First-principles data

We ran DFT-PBEsol on a neutral ruthenium-site vacancy in InRuZr6 (#148) (32-site supercell) and found that its N(E) within ~0.4 eV of E_F is 1.057 states/eV per atom.

We ran rev-vdW-DF2 on a copper-on-platinum substitution (site 3 of 3) in Pt5Rh (#123) (1 in every 45 substituted) (remark: doubtful: it includes the strain energy of another functional's geometry) and found that its ΔE_sub is -0.1 eV.

We ran DFT-r2SCAN on the (10-10) surface of Sc3CoIn3Ge2 (P-62m) (12.1 Å film) and found that its surface energy σ is 1.0 J/m2.

We ran MACE-MPA-0 (machine-learned potential) on Nb5SeO (#65) (remark: doubtful: it includes the strain energy of another functional's geometry) and found that its E_f is -0.7 eV per atom.